DFT results

InCrO₃ in Pnma
functional: vdW-DF2
remark: not the ground state
calculated bandgap: 0.55 eV

Zr₃S in I4̄
functional: HSE06
calculated bandgap: 0.00 eV